the gas-phase addition reaction of WOF$_{4}$ with HI giving W(OH)F$_{4}$I was studied in ωB97M-V//ωB97X-D3(BJ) (remark: not checked against measurements), where its ΔH$_{rxn}$ at 298 K equals 22.6 kJ mol⁻¹, its reaction free energy ΔG at 100 °C and 1 bar equals 70.2 kJ mol⁻¹, its reaction free energy ΔG at 200 °C and 1 bar equals 83.1 kJ mol⁻¹, its reaction free energy ΔG at 300 °C and 1 bar equals 95.9 kJ mol⁻¹ and its reaction free energy ΔG at 400 °C and 1 bar equals 108.6 kJ mol⁻¹. polar orthorhombic (Pca21) HfO2 with Al on 12.5% of the cation sites and compensating vacancies on 3.12% of the O sites ((111) film at -2% biaxial strain, one quasi-random Hf28Al4O62 cell, single domain, axis 1 the long one and 3 along the polarization as counted from fluorite) was studied in r²SCAN+rVV10 (remark: not checked against measurements; a more distorted form of the stress-free polar phase is lower), where its 33 component of the piezoelectric stress tensor e equals -3.15 C/m², its 31 component of the piezoelectric stress tensor e equals -2.66 C/m², its 32 component of the piezoelectric stress tensor e equals -2.32 C/m², its 15 component of the piezoelectric stress tensor e equals -0.10 C/m² and its 24 component of the piezoelectric stress tensor e equals 0.61 C/m². Within LAK on r²SCAN geometries, an In atom (neighbours O at 2.11, 2.13, 2.14, 2.19 and 2.27 Å; nearest metal In at 3.12 Å; 5.43 Å from the defect) at an O vacancy holding one H (charge 0; as H on metal; the missing O was bonded to 4 In; nearest metals In at 1.9 Å, In at 2.3 Å, Zn at 2.6 Å, In at 2.8 Å and In at 2.9 Å) in amorphous In-Ga-Zn oxide (In:Ga:Zn = 10:1:1) (remark: not checked against measurements; a learned potential made the glass; it may ionize in a larger cell; the isotropic part lacks core polarization; this form is never the stable one in HSE06) is found to have a ¹¹⁵In Fermi contact hyperfine coupling of 57.5 MHz, a principal value of A(¹¹⁵In) with the smallest magnitude of 56.8 MHz, a principal value of A(¹¹⁵In) with the second-largest magnitude of 57.8 MHz and a ¹¹⁵In A-tensor principal value (largest by absolute value) of 57.9 MHz. CH$_{3}$CH(CH$_{3}$)NCHCHNC(CH$_{3}$)CH$_{3}$ adsorbed on the Al/Co-terminated CoAl(110) surface was studied in rev-vdW-DF2, where its Bader charge on the adsorbate (net) equals -1.57 e, its work function change upon adsorption at one adsorbate per 1.6 nm² equals -0.83 eV and its highest-frequency harmonic mode of the adsorbate equals 3014 cm^-1.